First-principles data

trigonal Al2Bi4S9 [P-3c1, #165] was studied in AMSET without the carriers' screening of phonons (r2SCAN's bands fitted to HSE06's, with spin-orbit coupling), where its share of polar phonons in the pure crystal's scattering of holes at 600 K equals 99 %, its ratio of the best axis's peak power factor with holes at 600 K by AMSET to the worst axis's at that doping equals 2.1, its peak power factor with holes at 600 K by AMSET along the best axis equals 3.8 μW/(cm K²), its conductivity with 10¹⁹ holes per cm³ at 600 K by AMSET equals 19 S/cm and its mobility with 10¹⁹ holes per cm³ at 600 K by AMSET equals 12 cm²/(V s). Within Boltzmann equation in the hybrid HSE06, monoclinic CuSr2As2O8 [C2/m, #12] (temperature: 300) is found to have a mean width of the phonons, as a share of their frequency, at 300 K by the Boltzmann equation in HSE06 of 2.20 % and a share of the lattice thermal conductivity that is tunnelling between modes at 300 K by the Boltzmann equation in HSE06 of 6.00 %. Within TASK, monoclinic InMg2AgSe4 [Cm, #8] is found to have a calculated excess of the least direct gap over the band gap in TASK of 0.02 eV. cubic V3TiN4 [Pm-3m, #221] was studied in r2SCAN meta-GGA, where its spin polarisation of the current, negative for the minority spin equals 0.00 %, its lowest plasma frequency of any direction equals 2.42 eV, its highest plasma frequency of any direction equals 2.42 eV, its resistivity times mean free path equals 19.0 10⁻¹⁶ Ω m², its resistivity times mean free path, along the best axis equals 19.0 10⁻¹⁶ Ω m² and its resistivity times mean free path, along the worst axis equals 19.0 10⁻¹⁶ Ω m². Within Boltzmann transport at a constant relaxation time (r2SCAN's bands fitted to HSE06's, with spin-orbit coupling), monoclinic ZrCu2Se2S [C2/m, #12] (temperature: 600, bands: hse06, doping: 19) is found to have a Seebeck coefficient with 10¹⁹ holes per cm³ at 600 K from the bands alone of 386 μV/K, a conductivity mass with 10¹⁹ holes per cm³ at 600 K of 0.73 mₑ, a complexity factor with 10¹⁹ holes per cm³ at 600 K of 1.6, a peak power factor with holes at 600 K for 10 fs of 21.7 μW/(cm K²), a peak power factor with holes at 600 K for 10 fs along the best axis of 40.9 μW/(cm K²) and a ratio of the best axis's peak power factor with holes at 600 K to the worst axis's at that doping of 5.0. SrCa3V4O12 [Pm] was studied in r2SCAN+U+rVV10, where its volume equals 11 Å³/atom. Within perturbation theory (r2SCAN), La3BiO7 [Cmcm] is found to have an electronic permittivity, as AMSET was given it of 4.6. triclinic V4SnO12 [P-1, #2] (temperature: 300) was studied in r2SCAN+rVV10, where its lattice thermal conductivity in its best direction at 300 K by the Boltzmann equation in r2SCAN equals 4.52 W/(m K), its mean lattice thermal conductivity with one isotope of each element at 300 K by the Boltzmann equation in r2SCAN equals 3.38 W/(m K), its share of the heat-carrying phonons' scattering that is by four-phonon collisions at 300 K by the Boltzmann equation in r2SCAN equals 12.7 %, its free path beyond which half of the heat is carried at 300 K by the Boltzmann equation in r2SCAN equals 20.9 nm, its lattice thermal conductivity along a at 300 K by the Boltzmann equation in r2SCAN equals 3.71 W/(m K) and its lattice thermal conductivity along b at 300 K by the Boltzmann equation in r2SCAN equals 4.47 W/(m K).